Computed values

crystal	space group	system	method	remark	lowest resonance frequency in phonon scattering from the phase shifts, including broad resonances [THz]
4H-SiC	P63mc	Cr on C's site, 4H polytype, quasi-cubic (k) C site, neutral, 2 unpaired electrons, Cr relaxed off the site, like an interstitial beside a vacancy	PBEsol (partly with r2SCAN force constants) + T-matrix	not checked against measurements; leaves out scattering by the defect's spin or reorientation; from a small supercell, whose images affect the defect strongly	5.0
alpha-Al2O3	R-3c	interstitial N, charge +3	r2SCAN + T-matrix	not checked against measurements; the defect's scattering is probably a little low; a charged defect's resonance can depend on the cell's size	5.3
beta-Si$_{3}$N$_{4}$	-	substitutional Au impurity at the Si site, defect charge -3, Au relaxes away from the ideal site	r2SCAN + T-matrix	not checked against measurements; the defect's scattering is probably a little low; a charged defect's resonance can depend on the cell's size; this method makes the pure crystal's conductivity far too high	1.9
c-In$_{2}$O$_{3}$	-	substitutional P impurity at the O site, defect charge +1, P relaxes away from the ideal site	PBEsol (partly with r2SCAN force constants) + T-matrix	not checked against measurements; the defect's scattering is probably a little low; a charged defect's resonance can depend on the cell's size	2.1
MgO	Fm-3m	Pd on Mg's site, charge +2	r2SCAN + T-matrix	not checked against measurements; the defect's scattering is probably a little low; a charged defect's resonance can depend on the cell's size	11
diamond cubic Si	#227	F in an interstitial position, defect charge of -1	PBEsol (partly with r2SCAN force constants) + T-matrix	not checked against measurements	2.7
diamond-cubic Ge	Fd-3m	Zr on Ge's site, neutral, Zr relaxed off the site	HSE06 (partly with r2SCAN force constants) + T-matrix	not checked against measurements; from a small supercell, whose images affect the defect strongly	2.2
wurtzite GaN	-	substitutional Sr impurity at the Ga site, defect charge of -1	r2SCAN + T-matrix	not checked against measurements; the defect's scattering is probably a little low; a charged defect's resonance can depend on the cell's size	2.8
zinc-blende GaSb	F-43m	interstitial Cu, charge +1	r2SCAN + T-matrix	not checked against measurements; the defect's scattering is probably a little low; a charged defect's resonance can depend on the cell's size	1.5
zincite (ZnO)	-	substitutional Mg impurity at the Zn site, zero net charge	r2SCAN + T-matrix	not checked against measurements	5.4
zinc-blende ZnTe	-	substitutional N impurity at the Te site, defect charge of -1	r2SCAN + T-matrix	not checked against measurements; the defect's scattering is probably a little low; a charged defect's resonance can depend on the cell's size	2.4
wurtzite AlN	P63mc	Mo on Al's site, charge +3	PBEsol (partly with r2SCAN force constants) + T-matrix	not checked against measurements; the defect's scattering is probably a little low; a charged defect's resonance can depend on the cell's size; from a small supercell, whose images affect the defect strongly	4.6